Calculations on CaSn [Cmcm, orthorhombic] (r²SCAN geometry, c < a < b setting) with LAK yield a ballistic conductance per unit area across the (111) plane of 0.259 ×10¹⁵ S/m².
Calculations on Ni<sub>4</sub>ZnZr [F-43m, cubic] (r2SCAN lattice parameters and atomic positions) with r2SCAN meta-GGA yield a ballistic conductance per unit area across the (001) plane of 0.444 ×10¹⁵ S/m², a ballistic conductance per unit area across the (110) plane of 0.458 ×10¹⁵ S/m² and a ballistic conductance per unit area across the (111) plane of 0.463 ×10¹⁵ S/m².
With r2SCAN+SOC, we obtain for Ca<sub>3</sub>Tl<sub>5</sub> [Cmcm, orthorhombic] (geometry optimized at the r²SCAN level, axis convention b < a < c) a ballistic conductance per unit area across the (001) plane of 0.186 ×10¹⁵ S/m², a ballistic conductance per unit area across the (100) plane of 0.216 ×10¹⁵ S/m², a ballistic conductance per unit area across the (010) plane of 0.238 ×10¹⁵ S/m², a ballistic conductance per unit area across the (110) plane of 0.239 ×10¹⁵ S/m², a ballistic conductance per unit area across the (101) plane of 0.202 ×10¹⁵ S/m² and a ballistic conductance per unit area across the (011) plane of 0.228 ×10¹⁵ S/m².
Calculations on half-Heusler NiSbZn (r2SCAN lattice parameters and atomic positions) with HSE06 hybrid DFT yield a ballistic conductance per unit area across the (001) plane of 0.750 ×10¹⁵ S/m², a ballistic conductance per unit area across the (110) plane of 0.741 ×10¹⁵ S/m² and a ballistic conductance per unit area across the (111) plane of 0.783 ×10¹⁵ S/m².
Calculations on Rb2Zn5Sb4 [Cmcm] (r2SCAN structure, axes b < a < c) with r2SCAN meta-GGA (remark: without dispersion, so weakly bound layers or chains may lie too far apart; its Fermi surface is small, so slight doping could change this greatly; it has a gap, or nearly one, in some functional, so may be no metal) yield a ballistic conductance per unit area across the (111) plane of 0.0118 ×10¹⁵ S/m².
Calculations on InLu<sub>2</sub>Ni<sub>2</sub> [Cmmm, orthorhombic] (r²SCAN geometry, c < a < b setting) with HSE06 hybrid DFT yield a ballistic conductance per unit area across the (001) plane of 0.548 ×10¹⁵ S/m², a ballistic conductance per unit area across the (100) plane of 0.627 ×10¹⁵ S/m², a ballistic conductance per unit area across the (010) plane of 0.312 ×10¹⁵ S/m², a ballistic conductance per unit area across the (110) plane of 0.619 ×10¹⁵ S/m², a ballistic conductance per unit area across the (101) plane of 0.683 ×10¹⁵ S/m² and a ballistic conductance per unit area across the (011) plane of 0.557 ×10¹⁵ S/m².
Calculations on LaPd<sub>2</sub>Si<sub>2</sub> [I4/mmm, tetragonal] (r2SCAN lattice parameters and atomic positions) with HSE06 hybrid DFT yield a ballistic conductance per unit area across the (001) plane of 0.735 ×10¹⁵ S/m², a ballistic conductance per unit area across the (100) plane of 0.522 ×10¹⁵ S/m², a ballistic conductance per unit area across the (110) plane of 0.508 ×10¹⁵ S/m², a ballistic conductance per unit area across the (101) plane of 0.581 ×10¹⁵ S/m² and a ballistic conductance per unit area across the (111) plane of 0.540 ×10¹⁵ S/m².
Calculations on Au<sub>2</sub>Be [I4/mmm, tetragonal] with RPBE (remark: not checked against measurements) yield a ballistic conductance per unit area across the (001) plane of 0.815 ×10¹⁵ S/m², a ballistic conductance per unit area across the (100) plane of 0.840 ×10¹⁵ S/m², a ballistic conductance per unit area across the (110) plane of 0.811 ×10¹⁵ S/m², a ballistic conductance per unit area across the (101) plane of 0.831 ×10¹⁵ S/m², a ballistic conductance per unit area across the (111) plane of 0.828 ×10¹⁵ S/m² and a direction-averaged specific Sharvin conductance of 0.834 ×10¹⁵ S/m².
Calculations on TiS [P-6m2] (r2SCAN structure) with r2SCAN meta-GGA yield a ballistic conductance per unit area across the (0001) plane of 0.0832 ×10¹⁵ S/m², a ballistic conductance per unit area across the (10-10) plane of 0.0821 ×10¹⁵ S/m², a ballistic conductance per unit area across the (11-20) plane of 0.0831 ×10¹⁵ S/m² and a ballistic conductance per unit area across the (10-11) plane of 0.0893 ×10¹⁵ S/m².
Calculations on LaNi<sub>5</sub>P<sub>3</sub> [Cmcm, orthorhombic] (after r2SCAN structural relaxation, unit cell with a < c < b) with DFT (PBEsol) yield a ballistic conductance per unit area across the (001) plane of 0.382 ×10¹⁵ S/m², a ballistic conductance per unit area across the (100) plane of 0.461 ×10¹⁵ S/m², a ballistic conductance per unit area across the (010) plane of 0.372 ×10¹⁵ S/m², a ballistic conductance per unit area across the (110) plane of 0.458 ×10¹⁵ S/m², a ballistic conductance per unit area across the (101) plane of 0.464 ×10¹⁵ S/m² and a ballistic conductance per unit area across the (011) plane of 0.403 ×10¹⁵ S/m².
With TASK, we obtain for dinickel silicide [Pnma, orthorhombic] (remark: not checked against measurements) a ballistic conductance per unit area across the (001) plane of 0.608 ×10¹⁵ S/m², a ballistic conductance per unit area across the (100) plane of 0.687 ×10¹⁵ S/m², a ballistic conductance per unit area across the (010) plane of 0.657 ×10¹⁵ S/m², a ballistic conductance per unit area across the (110) plane of 0.682 ×10¹⁵ S/m², a ballistic conductance per unit area across the (101) plane of 0.680 ×10¹⁵ S/m² and a ballistic conductance per unit area across the (011) plane of 0.648 ×10¹⁵ S/m².
Calculations on Al<sub>5</sub>W [P6<sub>3</sub>22, hexagonal] with LAK (remark: not checked against measurements) yield a ballistic conductance per unit area across the (0001) plane of 0.284 ×10¹⁵ S/m², a ballistic conductance per unit area across the (10-10) plane of 0.324 ×10¹⁵ S/m², a ballistic conductance per unit area across the (11-20) plane of 0.331 ×10¹⁵ S/m², a ballistic conductance per unit area across the (10-11) plane of 0.311 ×10¹⁵ S/m² and a direction-averaged specific Sharvin conductance of 0.310 ×10¹⁵ S/m².